1. HfZrO4 [Pc], La on Zr's site next to N on O's site, polar orthorhombic phase, Hf and Zr in alternate (001) planes, charge +2, on the O site with 2 Hf at 2.04 to 2.13 Å and 1 Zr at 2.17 Å: DFT (r2SCAN) (remark: such values missed their lab check) initial-state shift in O 1s core-electron binding energy (ΔCEBE) from its perfect-crystal value, for a single atom 2.9 Å from the defect center 0.43 eV, initial-state shift in O 1s core-electron binding energy (ΔCEBE) from its perfect-crystal value, for a single atom 3.0 Å from the defect center -0.16 eV, initial-state ΔE$_B$(O 1s), defective minus perfect crystal, for a single atom 3.3 Å from the defect centre (lower signed value of 2 site types there) 0.29 eV, initial-state O 1s core-level shift (CLS, binding-energy scale) from pristine bulk for one atom in the shell 3.3 Å from the defect center, higher in value of the shell's 2 site classes 0.49 eV, initial-state shift in O 1s core-electron binding energy (ΔCEBE) from its perfect-crystal value, for a single atom 3.7 Å from the defect center -0.10 eV, initial-state ΔE$_B$(O 1s), defective minus perfect crystal, for a single atom 3.8 Å from the defect centre (lower signed value of 2 site types there) 0.28 eV
2. m-zirconium(IV) oxide, Nb incorporated on the Zr sublattice adjacent to a vacancy on the O sublattice (Nb$_{\mathrm{Zr}}$–V$_{\mathrm{O}}$), charge state +1, at the O site coordinated by 3 Zr at 2.05–2.16 Å: DFT (r2SCAN) (remark: such values missed their lab check) initial-state shift in O 1s core-electron binding energy (ΔCEBE) from its perfect-crystal value, for a single atom 3.3 Å from the defect center 0.17 eV, O 1s BE(defective) − BE(pristine), initial state only, 2-atom mean for the lower-valued of 2 kinds of site at 3.6 Å from the defect centre 0.18 eV, initial-state O 1s core-level shift (CLS, binding-energy scale) from pristine bulk for one atom in the shell 3.6 Å from the defect center, higher in value of the shell's 2 site classes 0.28 eV, initial-state shift in O 1s core-electron binding energy (ΔCEBE) from its perfect-crystal value, for a single atom 3.9 Å from the defect center 0.14 eV, initial-state shift in O 1s core-electron binding energy (ΔCEBE) from its perfect-crystal value, for a single atom 4.1 Å from the defect center 0.29 eV
3. monoclinic hafnium(IV) oxide, interstitial W atom (W$_{\mathrm{i}}$), in the q = +4 charge state: DFT (r2SCAN) (remark: such values missed their lab check; the ground state's spin is unsure) initial-state shift in O 1s core-electron binding energy (ΔCEBE) from its perfect-crystal value, for a single atom 2.3 Å from the defect center 1.52 eV, initial-state shift in O 1s core-electron binding energy (ΔCEBE) from its perfect-crystal value, for a single atom 3.3 Å from the defect center 0.67 eV, initial-state shift in O 1s core-electron binding energy (ΔCEBE) from its perfect-crystal value, for a single atom 3.4 Å from the defect center 0.74 eV, initial-state shift in O 1s core-electron binding energy (ΔCEBE) from its perfect-crystal value, for a single atom 4.0 Å from the defect center 1.02 eV